Simulation summary

| Crystal | System | Method | Remark | Result |
|---|---|---|---|---|
| the reactant complex of the gas-phase oxidative addition Rh(hfac)(CO) + H2O → RhH(hfac)(OH)(CO) | singlet; hfac: hexafluoroacetylacetonate | ωB97X-D3(BJ) | - | scissile O–H bond distance 0.97 angstrom; O-H MBO (bond broken on reaction) 0.95; Rh-O internuclear distance for the bond formed in going from reactants to products 2.13 angstrom; Mayer bond order for the rhodium–oxygen bond established in the course of the reaction 0.41; Rh-H internuclear distance for the bond formed in going from reactants to products 2.52 angstrom; Mayer bond order for the rhodium–hydrogen bond established in the course of the reaction 0.00 |
| oxidative addition CuI(g) + CH3OH(g) → CuH(CH3O)I(g) | - | ωB97X-D3(BJ) | a species has a lower, rearranged form; a species is a high-lying triplet, not what would really form | internuclear distance R(O-H) of the ruptured bond in the reaction product 2.67 angstrom; O-H Mayer BO (cleaved bond, product) 0.03; Cu-O distance in the product (new bond) 1.81 angstrom; Mayer's bond order for the new copper-oxygen bond in the reaction product 0.75; Cu-H distance in the product (new bond) 1.57 angstrom; Mayer's bond order for the new copper-hydrogen bond in the reaction product 0.70 |
| reactant complex of the gas-phase oxidative addition NbCp(CO)3 + CH3OH → NbH(CH3O)Cp(CO)3 | S = 0 | ωB97X-D3(BJ) | - | scissile O–H bond distance 0.96 angstrom; O-H MBO (bond broken on reaction) 0.94; Nb-O internuclear distance for the bond formed in going from reactants to products 2.33 angstrom; Mayer bond order for the niobium–oxygen bond established in the course of the reaction 0.27; Nb-H internuclear distance for the bond formed in going from reactants to products 2.85 angstrom; Mayer bond order for the niobium–hydrogen bond established in the course of the reaction 0.03 |
| reactant complex of the gas-phase oxidative addition Cu(acac) + H2O → CuH(acac)(OH) | singlet; acac: acetylacetonate | ωB97X-D3(BJ) | - | scissile O–H bond distance 0.98 angstrom; O-H MBO (bond broken on reaction) 0.95; Cu-O internuclear distance for the bond formed in going from reactants to products 2.03 angstrom; Mayer bond order for the copper–oxygen bond established in the course of the reaction 0.38; Cu-H internuclear distance for the bond formed in going from reactants to products 2.28 angstrom; Mayer bond order for the copper–hydrogen bond established in the course of the reaction 0.00 |
| oxidative addition Ir(CH2CHCH2)(CO)2(g) + H2O(g) → IrH(CH2CHCH2)(OH)(CO)2(g) | - | ωB97X-D3(BJ) | - | internuclear distance R(O-H) of the ruptured bond in the reaction product 2.56 angstrom; O-H Mayer BO (cleaved bond, product) 0.02; Ir-O distance in the product (new bond) 2.04 angstrom; Mayer's bond order for the new iridium-oxygen bond in the reaction product 0.71; Ir-H distance in the product (new bond) 1.60 angstrom; Mayer's bond order for the new iridium-hydrogen bond in the reaction product 0.83 |
| the transition state of the gas-phase oxidative addition Ru(cod)(CO)2 + CH3OH → RuH(CH3O)(cod)(CO)2 | singlet path; cod: 1,5-cyclooctadiene | ωB97X-D3(BJ) | - | O···H separation in the bond undergoing cleavage 1.41 angstrom; Mayer bond order (MBO) of the O–H bond being broken 0.28; interatomic distance R(Ru-O) of the incipient bond 2.12 angstrom; Ru–O Mayer bond order (forming bond) 0.49; interatomic distance R(Ru-H) of the incipient bond 1.65 angstrom; Ru–H Mayer bond order (forming bond) 0.56 |
| transition state of the gas-phase oxidative addition TaHCp2 + H2O → TaH2Cp2(OH) | on the singlet potential energy surface | ωB97X-D3(BJ) | - | O···H separation in the bond undergoing cleavage 1.30 angstrom; Mayer bond order (MBO) of the O–H bond being broken 0.28; interatomic distance R(Ta-O) of the incipient bond 2.26 angstrom; Ta–O Mayer bond order (forming bond) 0.62; interatomic distance R(Ta-H) of the incipient bond 1.81 angstrom; Ta–H Mayer bond order (forming bond) 0.56 |